Computed values

We ran r2SCAN, with independent particles on Sc6SbO12 in #148 and found that its film's extinction coefficient k at 193 nm is 0.80 and its film's refractive index n at 193 nm is 2.82.

We ran r2SCAN+rVV10 on the (11-20) surface of wurtzite LaN and found that its ionization energy is 2.1 eV.

When BaZr4As6O24 in #148 (temperature: 300) is calculated with Boltzmann equation in r2SCAN, the mean lattice thermal conductivity at 300 K by the Boltzmann equation in r2SCAN is 0.91 W/(m K), the lattice thermal conductivity in its worst direction at 300 K by the Boltzmann equation in r2SCAN is 0.86 W/(m K), the ratio of the best direction's lattice thermal conductivity to the worst's at 300 K by the Boltzmann equation in r2SCAN is 1.15, the mean width of the phonons, as a share of their frequency, in r2SCAN at 300 K is 6.4 % and the share of the lattice thermal conductivity that is tunnelling between modes at 300 K by the Boltzmann equation in r2SCAN is 63.12 %.

When AgMgInSe3 in C2221 is calculated with r2SCAN, the volume is 27 Å³/atom.

We ran r2SCAN, with independent particles on InNb2Ta in #65 and found that its film's extinction coefficient k at 193 nm is 2.86, its film's refractive index n at 193 nm is 1.20 and its thickness for an optical density of 3 at 193 nm is 38 nm.

When SnGeO3 in #148 (temperature: 900, bands: hse06, doping: 21) is calculated with Boltzmann transport at a constant relaxation time (r2SCAN's bands fitted to HSE06's, with spin-orbit coupling), the Seebeck coefficient with 10²¹ electrons per cm³ at 900 K from the bands alone is -139 μV/K, the conductivity mass with 10²¹ electrons per cm³ at 900 K is 1.02 mₑ, the complexity factor with 10²¹ electrons per cm³ at 900 K is 2.4, the peak power factor with electrons at 900 K for 10 fs is 55.6 μW/(cm K²), the peak power factor with electrons at 900 K for 10 fs along the best axis is 76.4 μW/(cm K²) and the ratio of the best axis's peak power factor with electrons at 900 K to the worst axis's at that doping is 5.5.

We ran r2SCAN on NiVO4 in C2/c and found that its shear modulus is 56 GPa and its Young's modulus is 141 GPa.

When Sr2GaSbO6 in R-3 is calculated with r2SCAN, the net moment is 0.0 μB/atom.